First-principles data

Compound & System & Method & Remark & Adsorption energy of the intact molecule, negative when bound [eV] \\
\hline
Ru(0001), with a quarter layer of O in hcp hollows (2×2) & aniline adsorbed, 1.01 nm² cell & r2SCAN+rVV10 & not checked against measurements & -1.77 \\
amorphous SiO2 surface bearing 4.1 OH groups per nm² & diethyl sulfide adsorbed, 1.45 nm² cell & ωB97M-V//r2SCAN+rVV10 & not checked against measurements; one patch of a glass that a learned potential made; the slab has a lower form & -0.96 \\